DFT results

cubic Rb2LiLaH6 (space group Fm-3m) by r2SCAN+U, at the ground state's structure => estimated energy separation from the Ce³⁺ 5d state to the conduction band minimum 0.27 eV
TlIn7P8 (space group F-43m) by r2SCAN+rVV10 => density 5.06 g/cm^3
triclinic CsLa6Ta11WO40 (space group P-1) by DFT-r2SCAN => bulk modulus B0 37 GPa
TaNbO2I4 (space group Pmn21) by the study of doping limits (r2SCAN+rVV10, against HSE06's band edges) => p-type pinning level E_pin − E_VBM 0.05 eV, n-type Fermi-level pinning position below the conduction band edge -1.08 eV
LiMnS2 (space group C2/m), (11-1) surface by DFT-r2SCAN => IP 5.09 eV
Pt3InN (space group Pm-3m) by DFT-r2SCAN => V/N 15.1 Å3/atom
weberite-type Y3TaO7 (space group C2221) by DFT-r2SCAN => density 6.35 g/cm^3, signed distance to the hull of all other phases (positive above) -13 meV/atom, cohesive energy 7.35 eV per atom
monoclinic Zn(IO3)2 (zinc iodate) (space group P21) by PBE0 => V/N 15.3 Å3/atom